{"compound": "L12 InAg₃", "system": "Mg substitutional on In, 1 out of 8", "method": "BEEF-vdW", "density of states within about 0.4 eV of the Fermi level [states/eV per atom]": 0.331}
{"compound": "NiSr₂PoO₆", "space_group": "No. 12", "system": "neutral O monovacancy (5-fold site), 30 atoms/cell", "method": "HSE06", "calculated widest gap near the Fermi level [eV]": 0.832, "calculated gap between filled and empty levels [eV]": 0.832}
{"compound": "FeCoPt2", "space_group": "I4/mmm", "method": "SevenNet-l3i5 (machine-learned potential)", "shear modulus (Hill average) [GPa]": 83.51, "Young's modulus (Hill average) [GPa]": 223.0, "elastic constant C11 [GPa]": 282.2, "elastic constant C12 [GPa]": 197.2, "elastic constant C13 [GPa]": 186.4, "elastic constant C33 [GPa]": 325.5}
{"compound": "Rh(0001)", "space_group": "No. 166", "system": "t_film = 4.4 Å", "method": "rMS-RPBEl", "work function [eV]": 5.0, "experiment": "Rh (fcc, Fm-3m): work function = 4.9 eV"}